crystal	symmetry	method	remark	Cd2Zn4STe5–Cd2Zn4SSe5 mixing energy (Cm endmembers as reference) [meV per atom]
Zn4Cd2STeSe4	No. 8	revPBE0	doubtful: it includes the strain energy of another functional's geometry	10.87